First-principles data

Mg2TeS (P3m1) / r2SCAN meta-GGA / powder SHG coefficient 1.68 pm/V / maximum SHG coefficient d for parallel pump and harmonic polarizations 2.23 pm/V / nonlinear optical Miller delta δ_M 0.039 pm/V
Mg2HgCdSe4 (I-42m, #121) / r2SCAN meta-GGA / powder SHG coefficient 19.1 pm/V / maximum SHG coefficient d for parallel pump and harmonic polarizations 26.1 pm/V / nonlinear optical Miller delta δ_M 0.168 pm/V
NaNiIO6 (P312, #149) / r2SCAN meta-GGA / powder SHG coefficient 10.1 pm/V / maximum SHG coefficient d for parallel pump and harmonic polarizations 14.6 pm/V / nonlinear optical Miller delta δ_M 0.178 pm/V
Zr2Pt2GaBi (I-42d, #122) / r2SCAN meta-GGA / powder SHG coefficient 137 pm/V / maximum SHG coefficient d for parallel pump and harmonic polarizations 188 pm/V / nonlinear optical Miller delta δ_M 0.029 pm/V